First-principles data

- full-Heusler MnNi<sub>2</sub>Sb: DFT-PBEsol lattice constant a 5.970 Å; vs measured: a = 6.013 Å (Cu2AlMn type (L21))